Crystal & Symmetry & Case & Theory & Remark & Result \\
\hline
diamond-cubic Ge & Fd$\bar{3}$m, cubic & complex of a substitutional S impurity and an O interstitial defect, at the measured lattice, charge +1, Cs symmetry, local vibrational mode: the 2nd highest of 3 & r2SCAN & the cell may be too small & isotopic shift in harmonic frequency when the defect's ¹⁶O is replaced by ¹⁸O -15.0 cm-1 \\
monoclinic ZrO$_{2}$ & - & complex of Cl on the O site and a H interstitial defect, charge -1, at a 3-fold site of O, C1 symmetry, local vibrational mode: the 2nd highest of 3 & r2SCAN & - & harmonic frequency shift on replacing the defect's hydrogen with deuterium -315.2 cm-1; ν(H)/ν(D) (harmonic, H → D at the defect) 1.382 \\
4H-SiC & P6$_{3}$mc, hexagonal & complex of a C-on-Si antisite defect and P on the Si site, 4H polytype, charge -1, C1 symmetry, local vibrational mode: the only one found about its light atoms, mainly a stretch of C-P & r2SCAN & further local modes may be missing; may lie within the host's longitudinal optical band & ¹²C→¹³C isotope shift of the harmonic frequency for one C atom 1.71 Å from the defect's P -28.6 cm-1 \\
hafnon (HfSiO$_{4}$) & - & complex of B on the Si site and Y on the Hf site, charge 0, Cs symmetry, local vibrational mode: the highest of 3 & r2SCAN & its lab check passed, but had no case like this & Δω$_{harm}$ (¹¹B→¹⁰B at defect B) 37.8 cm-1 \\
MgO & Fm$\bar{3}$m, cubic & complex of B on the Mg site and a Mg monovacancy, charge -1, Cs symmetry, local vibrational mode: the 2nd highest of 4 & r2SCAN & its lab check passed, but had no case like this & Δω$_{harm}$ (¹¹B→¹⁰B at defect B) 33.4 cm-1 \\
wurtzite AlN & P63mc & C on N's site next to Ca on Al's site, charge +4, C1 symmetry, local vibrational mode: the only one, mainly a stretch of N-C & r2SCAN & - & harmonic isotopic shift Δν relative to ¹²C on ¹³C labeling of the defect's C atom -48.4 cm-1; ν$_{harm}$(¹⁵N) − ν$_{harm}$(¹⁴N) for substitution of one N at a distance of 1.17 Å from the defect C -30.4 cm-1 \\
zinc-blende InP & F$\bar{4}$3m, cubic & complex of Si on the In site and an In monovacancy, charge -1, C1 symmetry, local vibrational mode: the highest of 7, mainly a stretch of P-Si & r2SCAN & a nearby empty level may soften the modes too much & isotopic shift Δν in the harmonic approximation (³⁰Si relative to ²⁸Si at the Si atom of the defect) -9.2 cm-1 \\
cubic Y$_{2}$O$_{3}$ & - & complex of a H interstitial defect and the O self-interstitial, charge -1, C1 symmetry, local vibrational mode: the 4th highest of 5 & r2SCAN & its lab check passed, but had no case like this; may lie within the host's longitudinal optical band & isotopic shift in harmonic frequency when the defect's ¹⁶O is replaced by ¹⁸O -3.4 cm-1; harmonic ¹⁶O → ¹⁸O isotope shift for an O atom 2.44 Å from the defect O atom -12.2 cm-1 \\
bixbyite In$_{2}$O$_{3}$ & Ia$\bar{3}$, cubic & complex of Mo on the In site and N on the O site, charge +1, C1 symmetry, local vibrational mode: the 2nd highest of 2, in a phonon gap & r2SCAN & its lab check passed, but had no case like this; may lie within the host's longitudinal optical band & change in harmonic vibrational frequency on ¹⁵N labelling of the ¹⁴N atom of the defect -1.3 cm-1 \\
wurtzite GaN & P6$_{3}$mc, hexagonal & complex of the N self-interstitial and the N self-interstitial, charge 0, C1 symmetry, local vibrational mode: the 5th highest of 7 found about its light atoms, shared by the defect's N and N, in a phonon gap & r2SCAN & its lab check passed, but had no case like this & ¹⁴N → ¹⁵N isotope shift of the harmonic frequency with both defect N atoms substituted -8.8 cm-1; change in harmonic vibrational wavenumber on ¹⁵N labelling of a neighbouring ¹⁴N atom -5.7 cm-1 \\
HfO$_{2}$ & Pca2$_{1}$, orthorhombic & complex of a H interstitial defect and a H interstitial defect, charge -2, C1 symmetry, local vibrational mode: the 4th highest of 6 & r2SCAN & - & isotope shift of the harmonic frequency on replacing both H atoms of the defect with D -361.1 cm-1; harmonic isotopic frequency ratio ω_H/ω$_{D}$ (D substituted at both H sites of the defect) 1.380 \\
alpha-Al$_{2}$O$_{3}$ & - & complex of C on the Al site and F on the O site, charge +3, C1 symmetry, local vibrational mode: the highest of 3 & r2SCAN & its lab check passed, but had no case like this & harmonic isotopic shift Δν relative to ¹²C on ¹³C labeling of the defect's C atom -41.0 cm-1 \\
zinc-blende ZnTe & - & complex of N on the Te site and a Te monovacancy, charge +1, Cs symmetry, local vibrational mode: the 5th highest of 6 found about its light atoms, mostly of atoms other than the defect's N, in a phonon gap & r2SCAN & its lab check passed, but had no case like this; the structure may be metastable in r2SCAN; further local modes may be missing & change in harmonic vibrational frequency on ¹⁵N labelling of the ¹⁴N atom of the defect -0.1 cm-1 \\
zinc-blende SiGe & F$\bar{4}$3m, cubic & complex of C on the Si site and a H interstitial defect, an ordered alloy, charge 0, C3v symmetry, local vibrational mode: the 2nd highest of 4, a bend or wag of H across its bond to C, 2-fold degenerate & r2SCAN & - & harmonic frequency shift on replacing the defect's hydrogen with deuterium -236.4 cm-1; ν(H)/ν(D) (harmonic, H → D at the defect) 1.336; harmonic isotopic shift Δν relative to ¹²C on ¹³C labeling of the defect's C atom -2.5 cm-1 \\
HfZrO4 & Pc & Al on Hf's site next to N on O's site, polar orthorhombic phase, Hf and Zr in alternate (001) planes, charge +3, at a 3-fold site of O, C1 symmetry, local vibrational mode: the 2nd highest of 2, an asymmetric O-N-O stretch & r2SCAN & its lab check passed, but had no case like this & change in harmonic vibrational frequency on ¹⁵N labelling of the ¹⁴N atom of the defect -18.9 cm-1 \\
zinc-blende GaAs & F-43m & O on As's site next to O on As's site, charge +2, C2v symmetry, local vibrational mode: the 2nd highest of 6, shared by the defect's O and O & r2SCAN & - & ¹⁶O → ¹⁸O isotope shift of the harmonic frequency (both defect O atoms substituted) -21.0 cm-1 \\